* TiMoN2 (P312): PBEsol C33 804.6 GPa, C44 280.0 GPa, Hill-averaged Poisson ratio 0.227, polycrystalline longitudinal sound velocity 9.230 km/s, isotropic aggregate V_S 5.486 km/s, θ_D from the mean sound velocity 851.0 K
* SrCaMg4Ga2Sn2 (Amm2): r²SCAN lattice parameter a 6.439 Å, unit cell dimension b 6.445 Å, c 12.14 Å, calculated density 3.967 g/cm³, ⟨d_NN⟩ 2.866 Å
* Sc2Se3 (scandium(III) selenide) (Pnma): SCAN calculated band gap E_g 0.46 eV [observed: Sc2Se3 (Fddd): band gap = 2.13 eV]
* Na2ScCl5 (P4/mmm): PBEsol (remark: doubtful) effective mass of electrons 2.98 mₑ
* PtNi2Co3 (P4/mmm): PET-OMat-S (machine-learned potential) lowest zone-center optical phonon frequency (negative if imaginary) 87.86 cm⁻¹
* CoAl5 (P4/mmm): r2SCAN+rVV10 V/N 14.4 Å3/atom
* VMo2AlN4 (P3m1): PET-OMAD-S (machine-learned potential) bulk modulus B 236 GPa
* ordered Sn0.5Si0.5O2 (P222_1): rigid-ion Morse (force field) (remark: without LO-TO splitting) ω_max(Γ) 1032 cm⁻¹